Computed values

| Formula | Symmetry | Case | Functional | Remark | Result |
|---|---|---|---|---|---|
| γ-TiAl | P4/mmm | +1.5% biaxial strain in the (001) plane | optB88-vdW | doubtful | energy relative to the unstrained structure 3.523 meV per atom |
| ordered Sn0.5Ge0.25Si0.25 | P-4m2, no. 115 | +1.2% (001) biaxial strain | GFN1-xTB (tight binding) | - | energy relative to the unstrained structure 1.758 meV per atom; avg. in-plane stress (+ = tension) 0.849 GPa |
| InGaN2 | R-3m | -3% biaxial strain in the (0001) plane | PBE+D3 | - | energy relative to the unstrained structure 29.78 meV per atom; avg. in-plane stress (+ = tension) -14.84 GPa |
| Li2CN2 | I4/mmm, no. 139 | +3.6% [100]/[001] shear strain | GGA-PBEsol | - | energy relative to the unstrained structure 0.287 meV per atom; shearing stress (τ) 0.242 GPa |
| zinc blende BN | - | +1.2% axial strain in the [001] direction | r²SCAN | - | energy relative to the unstrained structure 1.888 meV per atom; axial stress under uniaxial loading (tensile positive) 9.101 GPa |
| Ba2N | R-3m, no. 166 | +4.5% [11-20]/[0001] shear strain | PET-MAD-S 1.6 (machine-learned potential) | - | energy relative to the unstrained structure 0.694 meV per atom; shearing stress (τ) 0.139 GPa |
| sphalerite (ZnS) | - | +1% (001) biaxial strain | MACE-MPA-0 (machine-learned potential) | - | energy relative to the unstrained structure 0.948 meV per atom; avg. in-plane stress (+ = tension) 0.752 GPa |
| antifluorite Na2Se | - | +1% (111) biaxial strain | RPBE | - | energy relative to the unstrained structure 0.884 meV per atom; avg. in-plane stress (+ = tension) 0.486 GPa |
| B2 RuZr | - | -3% (001) biaxial strain | PET-MAD-S 1.6 (machine-learned potential) | - | energy relative to the unstrained structure 31.71 meV per atom; avg. in-plane stress (+ = tension) -10.45 GPa |
| zinc blende AlP | - | +2% biaxial (001) strain at constant perpendicular cell length | r²SCAN | - | energy relative to the unstrained structure 10.08 meV per atom; avg. in-plane stress (+ = tension) 3.791 GPa |
| CsCl-type YMg | - | +1.6% axial strain in the [110] direction | CHGNet 0.3.0 (machine-learned potential) | - | energy relative to the unstrained structure 0.554 meV per atom; axial stress under uniaxial loading (tensile positive) 0.425 GPa |
| Na2HgO2 | I4/mmm | -4.5% biaxial strain in the (001) plane, other dimensions held | GGA-PBEsol | - | energy relative to the unstrained structure 22.17 meV per atom; avg. in-plane stress (+ = tension) -5.728 GPa |